Q: What does r2SCAN meta-GGA give for a Si vacancy with added 4 H near the interface of SiO2 on the polar faces of 4H-SiC (3.2 Å deep in 4H-SiC, interface 1, Si-face (0001) 4H-SiC/SiO$_2$) (remark: one site in one model; this method missed its lab check)?
A: The equilibrium C-H bond length, charge state 0 is 1.091 Å, the harmonic C–H stretching wavenumber in charge state 0 is 3110 cm-1, the C-H stretching-mode wavenumber including anharmonicity, charge state 0 is 2998 cm-1, the harmonic ν(C-D) at q = 0 is 2283 cm-1 and the anharmonic ν(C-D), q = 0 is 2223 cm-1.